Formula  Symmetry  Case  Theory  Remark  Result
wurtzite AlN with Zn on 12.5% of the cation sites and Ti on 12.5% of the cation sites  -  stress-free, one quasi-random Al36Zn6Ti6N48 cell, uniform polarization reversal through the layered hexagonal structure  PBEsol  the same calculation in r2SCAN+rVV10 missed its lab check; real films switch at far lower fields  Ec (intrinsic, max. path slope, forward) 17.9 MV/cm; intrinsic coercive field for backward switching, from the steepest slope of the energy path 18.1 MV/cm
gas-phase dissociation Hdmae → dmae + H  -  parent molecule: 2-dimethylaminoethanol, dmae: 2-dimethylaminoethoxyl radical  r2SCAN-D4//ωB97X-D3(BJ)  not checked against measurements  0 K bond dissociation energy 4.00 eV
clean (100)-oriented TiN surface  -  MoOCl4 adsorbed on a full inhibitor layer of acetic acid (bound by AcOH → C2H3O2* + ½ H2; 5.6 per nm²), supercell area of 1.78 nm²  optB88-vdW//r2SCAN+rVV10  not checked against measurements; the adsorbed precursor is ionized, so this holds only at about one per cell  molecular ΔE_ads (negative for binding) -1.98 eV
β-Si3N4  P63/m  interstitial O, charge -1, spin 1/2, about Cs symmetry  r2SCAN on HSE06 geometries  this charge is never the stable one  integrated spin density summed over all N sites 0.28 electrons; integrated spin density summed over all O sites 0.73 electrons; integrated spin density summed over all Si sites -0.01 electrons
gaseous Nb(NtBu)Cl2  -  name: (tert-butylimido)dichloroniobium  ωB97M-V//ωB97X-D3(BJ)  not checked against measurements; spin-contaminated  vertical EA 1.45 eV
low quartz (silica)  -  nearest-neighbor P_{Si}–Ge_{Si} pair, charge +1, atom: O with 1 P at 1.53 Å and 1 Ge at 1.80 Å, 1.5 Å from the defect  r2SCAN  -  ground-state Bader charge of O -1.46 e; shift in the QTAIM atomic charge of O from its value in the defect-free crystal 0.17 e
the gas-phase dissociation SnCl4(NMe3)⁻ → SnCl3(NMe3)⁻ (as loosely held pieces) + Cl  -  -  ωB97M-V//ωB97X-D3(BJ)  not checked against measurements  ΔE_diss(0 K) 2.14 eV
isolated neutral Mn–Rb atom pair  -  lowest-lying state found, central collision (b = 0), energy in the centre-of-mass frame  scalar-relativistic CCSD(T)  not checked against measurements  r_min at 1 eV 2.727 Å; r_min at 30 eV 1.336 Å; r_min at 100 eV 1.041 Å; r_min at 300 eV 0.806 Å; r_min at 1000 eV 0.574 Å; r_min at 3000 eV 0.3964 Å
two-layer H-MoTe₂ slab in parallel orientation shearing from AbA-BcB to AbA-CaC stacking order  -  biaxial strain ε = +2%, site order: bottom to top, uppercase = anion  LDA  the same calculation in r2SCAN+rVV10 missed its lab check  Frenkel–Kontorova width of a shear-type domain wall 2.73 nm
bare W(110)  -  isopropanol adsorbed, 1.13 nm² cell  r2SCAN+rVV10  -  closest O···W contact, O of the molecule to W of the surface 2.17 Å; net Bader charge of the adsorbed molecule 0.00 e
amorphous In-Ga-Zn oxide (In:Ga:Zn = 2:3:1)  -  O vacancy (charge +1; the missing O was bonded to 2 In and 1 Ga; nearest metals In at 1.7 Å, Ga at 1.8 Å, In at 2.5 Å, Ga at 2.9 Å and Zn at 3.0 Å)  r2SCAN  not checked against measurements; a learned potential made the glass; this form is never the stable one in HSE06  In, Ga and H hyperfine-induced ESR width (SD of the full spectrum about its centre) 220.6 mT; standard deviation of the full EPR spectrum due to In, Ga and H hyperfine splittings excluding the largest-contributing nucleus 29.3 mT; fractional spin participation ratio in a supercell of approximately 170 atoms 0.053
InGaZnO₄ (amorphous, low density, 5.24 g/cm³)  -  In atom (bonded to 6 O; 3.08 Å from the defect) at interstitial H (charge -1; as a hydroxyl; nearest metals Ga at 2.4 Å, Zn at 2.5 Å, Zn at 2.5 Å, In at 2.6 Å and In at 3.1 Å)  r2SCAN  not checked against measurements; a learned potential made the glass; metals trap two of the electrons, and in HSE06 such forms are almost never as stable as charge +1; includes a lasting rearrangement of the glass; without the cell's charged background, about 0.2 eV higher per unit of positive charge; with the core hole its sign may differ  initial-state In 1s core-level binding energy shift relative to the In average in the defect-free film 0.16 eV; In 1s binding energy shift in the initial-state approximation, relative to the same atom without the defect -0.26 eV
reaction Ru(Me-amd)2(CO)2* → Ru(Me-amd)(CO)2* + Me-amd* on Ru(0001) precovered with 5.0 H per nm²  -  1.59 nm² cell, Me-amd: N,N'-dimethylacetamidinate  RPBE//rev-vdW-DF2  the search may have missed a lower arrangement of the layer; DFT didn't follow the whole path; the clean surface's value is doubtful  transition-state energy relative to that on the clean surface, both referenced to the gas phase 0.11 eV
gas-phase reaction Al(CH3CH(CH2)CH3)2(N(CH3)2) → AlH(CH3CH(CH2)CH3)(N(CH3)2) + CH3C(CH2)CH3  -  -  PBE0-D3(BJ)  the same calculation in ωB97M-V missed its lab check on main-group barriers  ΔH‡ at 298 K for one step 126.5 kJ/mol; entropy of activation at 298 K and 1 bar for a single step -3 J/(mol K)
surface step Si₂H₆* + I* → SiH₃SiH₂* + HI* on the (111) face of copper  -  -  RPBE//rev-vdW-DF2  not checked against measurements; an adsorbate has partly split  reaction energy with each species adsorbed separately 1.37 eV
bare W(110) versus bare amorphous Al2O3  -  initial uptake of tetrakis(dimethylamido)hafnium after the inhibitor (dimethylamino)trimethylsilane (100 Pa; a full layer wherever it stays), precursor at 10 Pa  transition-state theory on r2SCAN+rVV10 (no better than guessing on published processes)  this method missed its lab check on sticking probabilities; first steps on ideal surfaces, not a film's selectivity; one patch of a glass that a learned potential made; this approach missed its lab check on selectivity; uptake on W(110) may be too high; uptake on bare Al2O3 may be too high  log10 of the uptake rate on W(110) over that on bare Al2O3 (150 °C) -0.7
single Al atom on unsupported pristine trigonal-prismatic (1H) monolayer MoS₂ at 6% equibiaxial tensile strain  -  -  RPBE on r2SCAN+rVV10 geometries  not checked against measurements  activation energy for penetration of the sheet from the site where it lands 1.74 eV
monoclinic HfO2  P21/c  interstitial H next to interstitial N, charge -1, spin 1/2, about C1 symmetry, nucleus: Hf with 7 O at 2.05 to 2.33 Å and 1 N at 2.28 Å, 2.28 Å from the atom with the most spin  r2SCAN on HSE06 geometries  this charge is never the stable one  Voronoi atomic spin population ρ 0.007 electrons
monoclinic zirconia  -  nearest-neighbor Hᵢ–Sc_{Zr} pair, charge 0, C1 symmetry, local vibrational mode: the highest of 3, mainly a stretch of O-H  r2SCAN  rough, as the stretch pulls hard on its neighbours  H→D isotope shift of the defect's harmonic vibrational frequency -926.7 cm⁻¹; harmonic isotopic frequency ratio ω_H/ωD (D substituted for the H atom of the defect) 1.374; ¹⁶O → ¹⁸O isotope shift of the harmonic frequency for an O atom 0.98 Å from the defect H atom -10.8 cm⁻¹
nickel monoaluminide  No. 221  free-standing [100] NW (diameter 0.91 nm), Al₈Ni₈ per period, 16 atoms in total  r2SCAN  -  N_broken/N_bulk for bonds no longer than 2.97 Å in the ideal cut 27 %; undercoordinated atom fraction (as cut, before relaxation) 75 %
a free-standing (011) film of 8 cation layers cut from monoclinic (P21/c) Hf0.5Zr0.5O2  -  Hf and Zr in alternate planes, with 5 H2O taken up on each face per 38 Å² cell  r2SCAN+rVV10  not checked against measurements  layer-averaged cation Bader charge (cation layer 1 from the surface, mean of top and bottom) 2.69 e; layer-averaged cation Bader charge (cation layer 2 from the surface, mean of top and bottom) 2.67 e; layer-averaged cation Bader charge (cation layer 3 from the surface, mean of top and bottom) 2.66 e; layer-averaged cation Bader charge (cation layer 4 from the surface, mean of top and bottom) 2.66 e
a-SiCN:H (21 at.% H, Si₄₆N₃₂C₂₆H₂₈)  -  reaction Si-H + NH3 → Si-NH2 + H2 of one molecule with one Si-H bond, at one 1.49 Å bond picked for a low product, with the attacked Si bonded to 1 H, 2 N and 1 C, and the leaving H to 1 Si  r2SCAN on r2SCAN+rVV10 geometries  the same calculation in r2SCAN+rVV10 missed its lab check on reaction energies; the glass is a bond-switching model; this glass's gap and easiest reactions may be those of defects  reaction energy ΔE (from the isolated molecule and bare glass, byproduct released as gas, negative if favorable) -0.63 eV
CaPtSi  No. 14  geometry optimized at the r²SCAN level, axis convention b < a < c  r2SCAN+SOC + Boltzmann transport with a constant mean free path  not checked against measurements  orbital contribution to the transverse MR ratio (3-axis avg., B·λ = 100 T·nm) 1.4 %; orbital contribution to the transverse MR ratio (3-axis avg., B·λ = 1000 T·nm) 59 %; orbital Δρ/ρ (B ∥ I, three-axis average, Bℓ = 100 T nm) 0.47 %; orbital Δρ/ρ (B ∥ I, three-axis average, Bℓ = 1000 T nm) 12 %
amorphous InGaZnO_x (In/Ga/Zn molar ratio 1/1/4)  -  O atom (bonded to 1 In, 1 Ga and 2 Zn; 3.20 Å from the defect) at an O vacancy holding one H (charge +1; as H on metal; the missing O was bonded to 1 In, 1 Ga and 1 Zn; nearest metals In at 1.8 Å, Zn at 2.5 Å, Ga at 2.6 Å, In at 3.2 Å and Zn at 3.4 Å)  LAK on r2SCAN geometries  such values missed their lab check; a learned potential made the glass  oxygen-17 quadrupolar coupling C_Q 2.09 MHz